{"compound": "AgBiSn2Te4", "space_group": "P2/m", "method": "r2SCAN+rVV10", "wavelength of the dip in R(λ) [nm]": 540, "R_min at the reflectivity dip [%]": 60}
{"compound": "AgSb2As", "space_group": "P4mm", "method": "r²SCAN", "wavelength of the dip in R(λ) [nm]": 450, "R_min at the reflectivity dip [%]": 71}
{"compound": "BaCuGa2Si", "space_group": "Imm2", "method": "r²SCAN", "wavelength of the dip in R(λ) [nm]": 700, "R_min at the reflectivity dip [%]": 48}
{"compound": "Ca4PtGe3", "space_group": "Pmm2", "method": "r²SCAN", "wavelength of the dip in R(λ) [nm]": 740, "R_min at the reflectivity dip [%]": 37}